Calculated properties

Task: estimate the GFN1-xTB (tight binding) result for Zr2WHfS8 (space group C2/m) (remark: without LO-TO splitting).
Answer: top optical phonon 318 cm⁻¹

Task: estimate the GGA-PBEsol result for a sheet of ZnGeBr6 (remark: without LO-TO splitting).
Answer: top optical phonon 264 cm⁻¹

Task: estimate the GGA-PBEsol result for sinoite (Si2N2O) (P = 4 GPa) (remark: without LO-TO splitting).
Answer: top optical phonon 1067 cm⁻¹

Task: estimate the GGA-PBE result for CdHgS2 (space group P3m1) (-1.2% biaxial strain in the (10-10) plane) (remark: without LO-TO splitting).
Answer: top optical phonon 298 cm⁻¹